{"compound": "Ta3Te2", "space_group": "I4/mmm, tetragonal", "method": "r2SCAN meta-GGA", "shear modulus [GPa]": 26, "Young's modulus [GPa]": 66}
{"compound": "AgLa4Te3", "space_group": "P2/c, monoclinic", "method": "r2SCAN meta-GGA", "energy of formation [eV/atom]": -1.41}
{"compound": "α-cristobalite SiO2", "method": "HSE06 hybrid DFT", "theoretical band gap [eV]": 7.51, "experiment": "SiO2 (amorphous): band gap = 8.8 eV (photoconductivity threshold taken as the gap)"}
{"compound": "SnMgCa", "space_group": "Pnma, orthorhombic", "method": "r2SCAN meta-GGA", "density [g/cm³]": 3.76, "energy above competing phases [meV/atom]": -89, "cohesive energy [eV/atom]": 3.00, "states at Fermi level [per eV per atom]": 0.04}
{"compound": "Ti4SiN3", "space_group": "P6_3/mmc, hexagonal", "system": "element: Si", "method": "r2SCAN, harmonic", "lowest optical phonon at Γ (negative if imaginary) by r2SCAN [cm⁻¹]": 75, "highest phonon at Γ without the LO shift by r2SCAN [cm⁻¹]": 580, "lowest phonon among the waves that double the cell (negative if imaginary) by r2SCAN [cm⁻¹]": 43, "most imaginary phonon (negative, or 0 if there is none) by r2SCAN [cm⁻¹]": 0, "top of the phonon spectrum by r2SCAN [cm⁻¹]": 599, "mean phonon frequency by r2SCAN [cm⁻¹]": 367}
{"compound": "CdMg4Se5", "space_group": "Cmc2_1, orthorhombic", "system": "temperature: 300", "method": "r2SCAN meta-GGA", "lattice thermal conductivity along c at 300 K by the Boltzmann equation in r2SCAN [W/(m K)]": 7.91}
{"compound": "cementite (Fe3C)", "space_group": "Pnma", "system": "(101) surface", "method": "r2SCAN meta-GGA", "work function [eV]": 4.24}
{"compound": "SnAl2Ga3La3O14", "space_group": "P321, trigonal", "method": "r2SCANh", "remark": "without LO-TO splitting", "top optical phonon [cm-1]": 831}
{"compound": "Zn3BeS4", "space_group": "R3m", "method": "B3LYP", "theoretical least direct gap [eV]": 3.86, "density [g/cm³]": 3.60, "energy above competing phases [meV/atom]": 47}
{"compound": "zincblende AlSb", "system": "(110) facet", "method": "r2SCAN+rVV10", "ionization energy [eV]": 5.09, "experiment": "ionisation energy = 5.22 eV (single crystal, (110) face, 2e+17 carriers per cm³, 300 K, p-type, photoemission threshold)"}
{"compound": "Pd4CaGe2", "space_group": "P4_2/mnm, tetragonal", "method": "r2SCAN meta-GGA", "shear modulus [GPa]": 39, "Young's modulus [GPa]": 107}
{"compound": "BeCdS2", "space_group": "I-42d, tetragonal", "method": "AMSET without the carriers' screening of phonons (r2SCAN's bands fitted to HSE06's, with spin-orbit coupling)", "mobility of holes at 600 K by AMSET [cm²/(V s)]": 7, "peak power factor with holes at 600 K by AMSET [μW/(cm K²)]": 11.0, "Seebeck coefficient with 10¹⁹ holes per cm³ at 600 K by AMSET [μV/K]": 465, "peak figure of merit with holes at 600 K for an assumed lattice": 0.44, "mobility of holes at 600 K by AMSET along the second-best axis [cm²/(V s)]": 7, "rate at which polar phonons scatter holes in the pure crystal at 600 K [per ps]": 246.7}
{"compound": "CdZn4Se4S", "space_group": "Imm2", "system": "(010) surface", "method": "r2SCAN meta-GGA", "surface energy [J/m2]": 0.40}
{"compound": "RhOs2CeB2", "space_group": "Cmmm, orthorhombic", "method": "r2SCAN meta-GGA", "energy of formation [eV/atom]": -0.55}
{"compound": "Ag2P3", "space_group": "C2/m, monoclinic", "method": "r2SCAN meta-GGA", "theoretical band gap [eV]": 0.61}
{"compound": "NiMo2WB3", "space_group": "Cmcm, orthorhombic", "method": "r2SCAN meta-GGA", "theoretical band gap [eV]": 0.00}